First-principles data

## C13H10N4Te5 in C2, -0.75% biaxial strain in the (010) plane
rVV10 results
remark: doubtful
electron band mass: 3.13 m_0